LAK on r2SCAN geometries predicts that 4H-SiC (P63mc) with Ti on 2.78% of the C sites (1.3×10²¹ cm⁻³) (periodic array of neutral dopants, site beside 4 Si (quasi-cubic), at the undoped r2SCAN lattice, site symmetry m, no spin-orbit coupling) (remark: not checked against measurements) has a shift of the valence band edge on doping (aligned at the host's cores) of -0.145 eV, a spectral weight kept by the valence band edge of 83 % and a share of the valence band edge on Ti of 1.9 %.
LAK on r2SCAN geometries gives a Ga atom (neighbours O at 1.82, 1.86, 1.87 and 1.94 Å; nearest metal Ga at 2.99 Å; 4.05 Å from the defect) at an O vacancy holding one H (charge 0; as H on metal; the missing O was bonded to 3 Ga; nearest metals Ga at 2.1 Å, Ga at 2.3 Å, Ga at 2.5 Å, Ga at 3.2 Å and In at 3.4 Å) in amorphous In-Ga-O with In:Ga = 1:5 (remark: a learned potential made the glass; this form is never the stable one in HSE06) a net s spin on the atom (in its PAW sphere) of 0.011 electrons, a net p spin on the atom (in its PAW sphere) of 0.016 electrons and a net d spin on the atom (in its PAW sphere) of 0.011 electrons.
rev-vdW-DF2 gives Sc on Se's site in free-standing monolayer 2H-WSe2 a most stable charge with Fermi level in mid gap of 0.00 e.
HSE06 ΔSCF on r2SCAN+rVV10 geometries predicts that a surface O atom (bonded to H and Ga, and to Ga of the adsorbate; 0.3 Å below the adsorbate-free surface's top heavy atom; one of 2 alike) beside the adsorbed product of the step O-GaMe2* → O-Ga(CH2)* + CH4 (earlier: GaMe3 binds at O-H and loses Me as CH4) on hydroxylated β-Ga2O3(010) surface with 5.8 terminal and 5.8 bridging OH groups per nm² (surface concentration Γ = 0.73 nm⁻²) (remark: its lab check passed, but had no case like this; the product may have lower forms) has a core-level O 1s binding energy (from the vacuum level of the adsorbate-free surface, calibrated to one measured line) of 537.74 eV and a core-level O 1s binding-energy shift (relative to the substrate's own line) of 1.99 eV.
optB88-vdW//rev-vdW-DF2 gives the splitting of surface-bound NiI2 into surface-bound NiI and one iodine adatom on the nickel/silicon-terminated (010) face of NiSi (b the shortest axis, c the longest) (remark: the same calculation in rev-vdW-DF2 missed its lab check) an activation barrier from the adsorbed reactant of 0.23 eV.
HISS predicts that a regular Si-N bond near the nitrided SiO2/4H-SiC interface on the polar faces (0.3 Å into the amorphous SiO2 from interface 1, the Si face, (0001), of 4H-SiC against nitrided SiO2, total charge 0, reaction: among the atoms of Si-N + HCl, a step that breaks Si-C and Cl-H and forms Si-Cl, Si-C and N-H) (remark: one path at one site in one model; a more direct path may be much lower; more than one step, with one saddle converged; the reactants have a lower arrangement; not checked against measurements) has a forward barrier of 0.40 eV.
r2SCAN predicts that V interstitial at the interstitial-type Frank partial dislocation in Si (Fd-3m, No. 227) (Burgers vector 1/3⟨111⟩, line along ⟨110⟩, fault plane (111), core structure: 5/7 ring, with every atom fourfold, one defect per 15.4 Å of line) has a distance from V to its nearest atom (in the bulk, charge +1) of 2.47 Å, a Löwdin charge of V (in the bulk, charge +1) of 0.61 e and a Hirshfeld moment of V (in the bulk, charge +1) of 2.41 μB.
r2SCAN predicts that an O atom (bonded to 1 Ga and 3 Zn; 2.92 Å from the defect) at interstitial H (charge -1; as a hydroxyl; nearest metals Zn at 2.2 Å, Zn at 2.5 Å, Ga at 2.7 Å, Ga at 2.8 Å and Ga at 3.0 Å) in amorphous Ga-Zn oxide (Ga:Zn = 1:1) (remark: not checked against measurements; a learned potential made the glass; metals trap two of the electrons; without the cell's charged background, about 0.2 eV higher per unit of positive charge; with the core hole its sign may differ) has an initial-state O 1s binding-energy shift (relative to its element's mean in the defect-free film) of 0.18 eV and an initial-state O 1s binding-energy shift (relative to the same atom without the defect) of -0.16 eV.
HSE06 on r2SCAN geometries predicts that an O atom (bonded to 3 In and 1 Zn; 3.69 Å from the defect) at interstitial H (charge +1; as a hydroxyl; nearest metals Zn at 2.4 Å, In at 2.6 Å, In at 2.7 Å, In at 3.0 Å and In at 3.1 Å) in amorphous In-Zn oxide (In:Zn = 5:1) (remark: such values missed their lab check; a learned potential made the glass) has a quadrupole coupling C_Q of ¹⁷O of 3.79 MHz.
r2SCAN ΔSCF on r2SCAN+rVV10 geometries predicts that a C atom (bonded to 3 H and C; one of 3 alike) of intact adsorbed tBuOH on uncovered (111) face of CoSi2 with a terminal silicon–cobalt–silicon trilayer (surface concentration Γ = 0.91 nm⁻²) (remark: not checked against measurements; the hole is probably overscreened in this small cell) has a core-level C 1s binding-energy shift (relative to C bonded to 3 H and C in gaseous tBuOH, after adding the adsorbate-free surface's work function) of -0.07 eV and a final-state (screening) part of the C 1s shift (relative to C bonded to 3 H and C in gaseous tBuOH, after adding the adsorbate-free surface's work function) of -1.71 eV.
ωB97X-D3(BJ) predicts that the GaClF2···SiF(CH3)3 product complex formed by gas-phase ligand exchange between GaF3 and SiCl(CH3)3 (spin singlet) has a Si-F distance (bond that the reaction forms) of 1.70 Å and a Si-F Mayer bond order (bond that the reaction forms) of 0.76.
RPBE on rescaled PBEsol geometries gives adsorbed F* on the (110) facet of RuAl intermetallic (Pm-3m, No. 221) (unreconstructed (5 4 -1), [1-11]-oriented steps, w = 10.9 Å, step-site F at 1 per 10.3 Å of step, coordination 1 Al(edge) + 1 Ru(edge)) (remark: not checked against measurements) an energy relative to its best terrace site (the lower of its 2 distinct values) of -0.67 eV and an energy relative to its best terrace site (the higher of its 2 distinct values) of -0.61 eV.
PBEsol gives N solute at the Σ7(321)[-111] STGB of fcc Cu (one segregated atom for every 0.96 nm² of boundary) (remark: only its sign in r2SCAN was checked against measurements) a Rice-Wang change in the work of separation per solute atom (negative if embrittling) (solute at its most stable site on either fracture surface) of -0.57 eV.
PBEsol with a finer k-mesh on r2SCAN+rVV10 geometries gives (001)-oriented polar orthorhombic Hf0.5Zr0.5O2 (space group Pca2_1) between short-circuited (110)-oriented tungsten electrodes (8 cation planes thick, ordered alloy, bcc W strained to fit the film, abrupt single-domain model, polarization counted from cubic fluorite, with V in place of all the outermost cations and 1/2 O added for each outermost cation at its top interface, at the bottom electrode) (remark: the same calculation in r2SCAN+rVV10 missed its lab check; sensitive to spin; includes any change in the interface's bonding) a change in the electron barrier on polarization switching (pointing away from the electrode minus toward it) of -0.39 eV.
rev-vdW-DF2 predicts that an ordered monolayer of the carboxylic acid C19H38O2 (R-COOH → RCOO* + H*, R = octadecyl, H* on a surface anion) on bare rutile TiO2(110) (grafting density 5.23 molecules/nm², 2 per simulation cell) (remark: this kind of calculation missed its lab check; sensitive to the slab's thickness; such tilts were far too large; not every molecule is bonded to the surface; protons moved, so the layer isn't quite the equation's product) has a mean tilt of the tails from the surface normal of 26 degrees.
PBEsol on r2SCAN geometries predicts that Os migration by the vacancy mechanism in IrSi (Pnma) (on Ir's site, paired with a vacancy of Ir, axes b < a < c) (remark: not checked against measurements) has a solute-vacancy binding energy (positive if they attract) of 0.07 eV.
r2SCAN gives a C dangling bond (backed by three Si) with added NH2 near the interface of Al2O3 on 4H-SiC(0001) (1.1 Å deep in 4H-SiC, interface 2, C-face (000-1) 4H-SiC/Al2O3) (remark: one site in one model; the site was built around H, so may be tight; a lower structure may be missing; the passivant also bonds to other atoms; its depth differs with its charge; not checked against measurements) a binding energy (positive if bound) relative to a free NH2 radical (charge 0 before and after) of 1.95 eV, a binding energy (positive if bound) relative to a free NH2 radical (Fermi level at the VBM of 4H-SiC) of 1.95 eV, a binding energy (positive if bound) relative to a free NH2 radical (Fermi level at mid-gap of 4H-SiC) of 1.59 eV and a binding energy (positive if bound) relative to a free NH2 radical (Fermi level at the CBM of 4H-SiC) of 0.29 eV.
PW6B95-D3(BJ)//ωB97X-D3(BJ) gives the reactant complex (RC) for TaI5 + (CH3)3CNH2 → Ta((CH3)3CNH)I4 + HI (protolysis, gas phase) (spin singlet) (remark: not checked against measurements) an enthalpy at 298 K relative to the separated reactants of -112.0 kJ/mol.
PBEsol ΔSCF on r2SCAN geometries gives the Cl-Si pair (Cl_O–Si_Zr) in baddeleyite (ZrO2) (charge -1, on the O site with 3 Zr at 2.05 to 2.16 Å, atom: Si with 3 O at 1.68 to 1.78 Å, part of the defect) (remark: such values missed their lab check; the frozen core may make Si's shifts 10 to 20% too large) a core-level Si 2p binding-energy shift (relative to Si on Zr's site at charge 0) of -1.69 eV.
r2SCAN+rVV10//rev-vdW-DF2 gives SiH3SiH2 adsorbed on Mo(110) with an I precoverage of 5.3 nm⁻² (1.12 nm² surface supercell) (remark: the same calculation in rev-vdW-DF2 missed its lab check on clean surfaces; the layer rearranges into a higher form than its reference, and a lower one may exist; an adsorbate has partly split; an adsorbed state may be short-lived) a formation energy (against SiH4(g) and H2(g)) of -1.92 eV and a change in adsorption energy from the clean surface (positive if weaker) of 0.55 eV.
HISS gives C_O defect near the interface between amorphous SiO2 and the amorphous InGaZnO4 beneath it (within non-crystalline InGaZnO4, 6.4 Å from interface no. 2) (remark: one site in one model; one charge is only metastable; includes a wider rearrangement of the stack; an unsure charge correction; its depth differs with its charge; the same calculation in HSE06 missed its lab check) a transition level above valence band of amorphous InGaZnO4 (+6/+5) of 4.74 eV.
ωB97M-V//r2SCAN+rVV10 gives the reaction Ga(C2H5)3(g) → Ga(C2H5)2* + C2H5* (dissociative adsorption; Ga(C2H5)2 goes to the N atom and C2H5 to the In atom) at two bonded surface atoms (bare In and bare N) on unpassivated clean InN(11-20) surface (surface cell area 1.40 nm²) (remark: not checked against measurements) an adsorption energy before reaction (negative if bound) of -2.47 eV and a reaction energy (from the separated reactants to the product) of -2.63 eV.
r2SCAN+rVV10 gives a gain peak (mostly the O-H stretch of hydrogen-bonded OH bonded to two Hf; the highest in wavenumber of 3 such) in the infrared difference spectrum (after less before, reacting groups only, field normal to the surface, 20 cm-1 line width) of the step O-H* + TiCl4 → O-TiCl3* + HCl on hydroxylated monoclinic HfO2(-111), with 2.3 terminal OH and 2.3 bridging OH per nm² (1.3 nm² cell) (remark: such values missed their lab check in r2SCAN+rVV10; the product may have lower forms) a harmonic wavenumber of 3588 cm-1.
HSE06 gives the Y-vacancy pair (Y_Al–V_Al) in wurtzite AlN (charge 0, spin 3/2, about Cs symmetry, nucleus: N with 3 Al at 1.87 to 1.89 Å, with the most spin, mean of 2 alike) a principal ¹⁴N hyperfine value (smallest in size) of -2.62 MHz, a principal ¹⁴N hyperfine value (middle in size) of -2.75 MHz, a principal ¹⁴N hyperfine value (largest in size) of 34.3 MHz and a core-polarization part of the isotropic ¹⁴N hyperfine coupling of -12.3 MHz.
PBEsol ΔSCF on r2SCAN geometries predicts that an O atom (bonded to 4 Hf at 2.10 to 2.33 Å; 2.4 Å from the defect's centre; 4.1 Å into the monoclinic HfO2(010) from the electrode's outer plane) at H on O's site (1.8 Å into the monoclinic HfO2(010) from the electrode's outer plane) in a stack of monoclinic HfO2(010) with molybdenum(110) top and bottom electrodes (remark: atoms' shifts narrowly missed their lab check; one small model of the interface; atoms move off their sites; the oxide's binding energies are probably too high) has a core-level O 1s binding energy (from the Fermi level, calibrated to one measured line) of 531.30 eV.
rev-vdW-DF2 gives solid Zn2(C17H32N3)2(Et)2 (C17H32N3 has SMILES CCN(CC)C(=NC1CCCCC1)[N-]C1CCCCC1) (molecular crystal, space group P-1) (remark: this method missed its lab check on differences between like compounds; melting and decomposition are ignored; this method overstates metal-organics' vapor pressures, on average over tenfold; a very soft mode may overstate the entropy and pressure; this functional's sublimation energies depend on the pseudopotentials) a log10 of the vapor pressure in Pa (25 °C) of -7.4, a log10 of the vapor pressure in Pa (125 °C) of -0.3, a log10 of the vapor pressure in Pa (175 °C) of 2.1, a log10 of the vapor pressure in Pa (225 °C) of 3.9 and a sublimation temperature at a vapor pressure of 1 Torr of 449 K.
DD-RSH-CAM gives Li incorporated on the Ge sublattice in cristobalite-like GeSe2 (I-42d, No. 122) (remark: a charge may not be stable) a zero phonon line (electron capture at charge 0) of 1.82 eV, a relaxation energy (electron capture at charge 0) of 0.64 eV, a mean phonon energy (electron capture at charge 0) of 23 meV, a lower bound on the Huang Rhys factor (electron capture at charge 0) of 28.1, a classical barrier to nonradiative capture (electron capture at charge 0) of 0.55 eV and an emission peak if radiative (electron capture at charge 0) of 1.18 eV.
HSE06 gives B on Si's site next to a vacancy of Si in 3C-SiC (F-43m) (3C polytype, charge -1, spin 1, about Cs symmetry, nucleus: Si with 4 C at 1.84 to 1.90 Å, 1.84 Å from the atom with the most spin) (remark: the ground state is unsure; may be spin-contaminated; the isotropic part lacks core polarization) an isotropic ²⁹Si hyperfine coupling a of 15.2 MHz and an axial ²⁹Si hyperfine coupling b (A∥ = a + 2b) of 0.24 MHz.
r2SCAN on HSE06 geometries gives the N-vacancy pair (N_B–V_B) in hexagonal BN (at the measured lattice, charge +1, spin 1, about C2v symmetry, nucleus: B with 3 N at 1.43 to 1.46 Å, 2.37 Å from the atom with the most spin, mean of 2 alike) (remark: in a test radical the isotropic part was over 25% off the all-electron value) an isotropic ¹¹B hyperfine coupling a of 0.17 MHz and an axial ¹¹B hyperfine coupling b (A∥ = a + 2b) of 1.16 MHz.
r2SCAN+rVV10 gives ZrO2 (polar orthorhombic, No. 29) doped with Sc and W on 12.5% and 6.25% of the cation sites respectively (all stresses relaxed to zero, one SQS model Zr26Sc4W2O64, homogeneous (not domain-wall) switching with polar and spacer layers swapped) (remark: not checked against measurements; another path to the same state is lower) a switching barrier of 66.3 meV per formula unit.
r2SCAN ΔSCF gives a Zn atom (neighbours O at 2.01, 2.03, 2.05, 2.08, 2.39 and 2.40 Å; nearest metal In at 3.11 Å; 3.78 Å from the defect) at an O vacancy (charge +2; the missing O was bonded to 2 In and 2 Zn; nearest metals Zn at 1.8 Å, Zn at 2.0 Å, In at 2.4 Å, In at 2.4 Å and Ga at 3.1 Å) in amorphous multicomponent oxide with In, Ga and Zn cations in a mole ratio of 5:1:3 (remark: not checked against measurements; a learned potential made the glass; includes a lasting rearrangement of the glass; without the cell's charged background, about 0.2 eV higher per unit of positive charge) a core-level Zn 2p binding-energy shift (relative to its element's mean in the defect-free film) of -0.09 eV.
r2SCAN+rVV10//rev-vdW-DF2 gives the reaction Rh(C2H4)2(acac)* + O* → Rh(C2H4)2* + CH3C(O)2CHC(CH3)O* on Rh(111) precovered with 7.6 O per nm² (1.57 nm² cell, acac: acetylacetonate) (remark: the same calculation in rev-vdW-DF2 missed its lab check on clean surfaces' barriers; the layer has a lower arrangement that the search missed; the barrier may be too high, as the path starts above the reactants' lowest state; the layer rearranges into a higher form than its reference, and a lower one may exist; the search may have missed a lower arrangement of the layer; the barrier may be too low, as DFT didn't follow the whole path; DFT didn't follow the whole path; the slab's lower magnetic state isn't used) an activation barrier from the separately adsorbed reactants of 1.54 eV.